Calculated properties

Formula & Case & Functional & Mo(central)–O(leaving) Wiberg index & IAO partial charge of the central Mo [e] & q$_{IAO}$(leaving O) [e] & Wiberg bond index of the forming Mo–F bond \\
\hline
first transition state in the aqueous cleavage of the Mo-O bond of MoO2(OH)-OMoO2OH (a cluster model of MoO3) by two HF & 3 further explicit waters, etchant at 1 mol/L, its parts already together, a path on which the metal first binds the new group; at this point: Mo-F forms & ωB97M-V/SMD//B3LYP-D4 & 0.80 & 1.94 & -0.81 & 0.04 \\